Simulation summary

[PBEsol] SnHgSr (space group Cmc2₁), neutral Va(Sr) center, 24-atom cell: density of states within about 0.4 eV of the Fermi level = 0.302 states/eV per atom